Task: estimate the revPBE result for the (001) surface of RuNiGe2 (P21) (4.7 Å film) (remark: doubtful).
Answer: DOS within ~0.2 eV of E_F 0.454 states/eV per atom

Q: What does LDA give for the (010) surface of ZrTiSi2 (Pmc21) (15.3 Å film)?
A: The DOS within ~0.2 eV of E_F is 0.612 states/eV per atom.

Task: estimate the GGA-PBEsol result for B2 LuAu(110) surface (14.8 Å film) (remark: doubtful).
Answer: DOS within ~0.2 eV of E_F 0.666 states/eV per atom

Task: estimate the GGA-PBEsol result for nickel monosilicide(001) surface (Pmmn) (9.4 Å film).
Answer: DOS within ~0.2 eV of E_F 0.445 states/eV per atom

Q: What does PBE+D3(BJ) give for LiAg2Cd(110) surface (P4/mmm) (9.1 Å film)?
A: The DOS within ~0.2 eV of E_F is 0.380 states/eV per atom.

Q: What does WC give for the (110) surface of L10 AuCu (P4/mmm) (6.1 Å film)?
A: The DOS within ~0.2 eV of E_F is 0.339 states/eV per atom.

Q: What does r²SCAN give for NaPb3(111) surface (Pm-3m) (8.4 Å film)?
A: The DOS within ~0.2 eV of E_F is 0.325 states/eV per atom.

Q: What does GGA-PBE give for the (110) surface of Ru2ZnSi (P4/mmm) (4.1 Å film)?
A: The DOS within ~0.2 eV of E_F is 1.339 states/eV per atom.